DFT results

Formula & Space group & System & Method & Remark & Density of states within about 0.2 eV of the Fermi level [states/eV per atom] \\
\hline
WMo(001) surface & Pmmm & film thickness 4.4 Å & DFT-PBE & - & 0.978 \\
NaTl-type LiZn(111) surface & - & film thickness 7.0 Å & DFT (LDA) & doubtful & 0.489 \\